Calculated properties

the reaction AlH(CH3)2* → Al(CH3)2* + H* on Al-terminated RuAl(100) precovered with 1.9 PF3 per nm², 1.07 nm² cell | optB88-vdW//rev-vdW-DF2 (remark: the same calculation in rev-vdW-DF2 missed its lab check on clean surfaces' barriers; it may split as it lands) | activation energy from the adsorbed reactant: 0.90 eV
(-111) surface of monoclinic HfO2, hydroxylated with 2.3 terminal and 2.3 bridging OH per nm², reaction O-H* + O-AlMe2* → (O)2AlMe* + CH4 (later ligand exchange; following O-H* + AlMe3 → O-AlMe2* + CH4; the grafted Al is bonded to one O and one OH of the surface), 1.31 nm² supercell | HSE06-D3(BJ)//r²SCAN+rVV10 (remark: not checked against measurements) | reaction energy ΔE with the products at infinite separation: 0.32 eV | ΔE (reaction, separated products, best site found): 0.14 eV | reaction energy to the bound products, pre-desorption: 0.11 eV | desorption energy of the gas-phase product: 0.21 eV
amorphous GeSe network, reaction Ge-Ge + H2O → Ge-OH + H-Ge of one molecule with one Ge-Ge bond, on average for 3 bonds taken as representative | rev-vdW-DF2 on r²SCAN+rVV10 geometries (remark: barely checked against measurements; a learned potential made the glass; probably about 0.2 eV too low, to judge by coupled cluster on molecules; many such bonds gave no path; at some sites the attacked bond doesn't fully break; at some sites it includes the molecule's move from another atom, where it may react more easily) | activation energy relative to the molecule's lowest-energy state next to the bond: 2.11 eV
Si3N4(0001) (β phase, OH: 6.0 nm⁻², NH: 6.0 nm⁻²), C atom (in C12H33HfN4; bonded to 2 H, N and C; one of 4 alike) of reacted Hf(NEtMe)4 (turned into C12H33HfN4 (with H from the slab, on O)), adsorbed at a surface density of 0.67 × 10¹⁴ per cm² | HSE06 ΔSCF on r²SCAN+rVV10 geometries (remark: its lab check passed, but had no case like this; the surface is metastable, as it has a lower form; other products may be lower) | C 1s binding energy (referenced to the vacuum level of the adsorbate-free surface, calibrated to one measured line): 291.03 eV
AlN(10-10), with one OH on each top Al and one H on each top N, band of the O-H stretch of weakly hydrogen-bonded OH bonded to Al (one mode per cell) at the reacting site after the step O-H* + Hf(NMe2)4 → O-Hf(NMe2)3* + HNMe2, 0.9 nm² cell | r²SCAN+rVV10 (remark: the product may have lower forms) | mean bond distance of the stretching bonds: 0.962 angstrom | H-bond contact distance between H and C: 2.59 angstrom
Mg3CdTe4 [P-43m], Sb on Te's site, an ordered alloy | r²SCAN+rVV10 with HSE06 band edges (remark: this method missed its lab check) | lower end of the stable charge-state range: -1 e
cubic ZnSe, substitutional Ge on the Zn site (GeZn), q = +2, defect density 1×10²⁰ cm⁻³, RTA at 300 K, without phonon-carrier scattering | r²SCAN + T-matrix and Boltzmann transport (remark: this method missed its lab check on dopants that give free carriers; the defect's scattering is probably a little low; the change in the bonds probably reaches beyond the atoms calculated) | phonon frequency f_50 at 50% of the accumulated κph: 1.3 THz | mean free path below which phonons carry 50% of the heat: 150 nm
SiO2 on Si(001) under 1.5% biaxial tensile strain, Si atom (bonded to 4 Si at 2.36 to 2.63 Å; 2.1 Å from the defect's centre; 3.4 Å into the Si from the interface) at a Si vacancy (charge -1; spin moment 1 μB; 2.1 Å into the Si from the interface) in a stack | PBEsol ΔSCF on HSE06 geometries (remark: atoms' shifts narrowly missed their lab check; one small model of the interface; the mean of any spin-split line; atoms move off their sites; the frozen core made Si's shifts 12% too large in test molecules) | XPS binding-energy shift of Si 2p from the same atom's defect-free value: -0.78 eV
otherwise clean GaSb(110), reaction AsH2C(CH3)3(g) + Cl* → AsHC(CH3)3* + HCl(g) (exchange with a surface group; the molecule's H atom bonds to the surface group's Cl atom, and the rest of the molecule stays on the surface) at a surface Ga atom, a neighbouring Sb bears H, 1.58 nm² cell | RPBE//r²SCAN+rVV10 (remark: not checked against measurements) | E_ads before reaction (negative = bound): -0.21 eV | reaction energy after desorption of the gaseous product, relative to the separated reactants: 0.80 eV | E(adsorbed products) − E(separated reactants), before desorption: 0.82 eV | desorption energy of the gaseous product: -0.03 eV
clean silver (111) surface, ordered monolayer of the sulfonic acid C10H5F17O3S (R-SO3H → RSO3* + ½ H2, R = 1H,1H,2H,2H-perfluorodecyl), packing density 3.47 molecules/nm², 1 per supercell | r²SCAN+rVV10 on rev-vdW-DF2 geometries (remark: this kind of calculation missed its lab check; such changes were mostly too negative) | work function change upon coating: 1.01 eV
WPt2 [Immm] | r²SCAN with spin–orbit coupling + Boltzmann transport (remark: the same calculation in r2SCAN missed its lab check) | phonon-limited electrical resistivity along a at 673 K: 23.0 μΩ cm | ρph along the b axis at 673 K: 49.5 μΩ cm | ρph along the c axis at 673 K: 113 μΩ cm | orientationally averaged phonon-limited resistivity at 673 K: 41.4 μΩ cm
wurtzite GaN [P63mc], Si on Ga's site next to interstitial F, charge 0, Cs symmetry, local vibrational mode: the 9th highest of 10 found about its light atoms, in a phonon gap | DFT (r2SCAN) (remark: further local modes may be missing) | fractional contribution of the defect's fluorine atom to the kinetic energy of the mode: 0.25 | fractional contribution of the defect's silicon atom to the kinetic energy of the mode: 0.22 | fractional contribution to the mode kinetic energy from a Ga atom in the neighbourhood of the defect: 0.10 | fractional contribution to the mode kinetic energy from a Ga neighbour 2.01 Å away from the F of the defect: 0.06 | fractional contribution to the kinetic energy of the mode from one nitrogen atom located 1.84 Å from the defect silicon: 0.06 | fractional contribution to the mode's kinetic energy from the larger contributor of 2 nitrogen atoms 1.83 Å from the defect's silicon: 0.05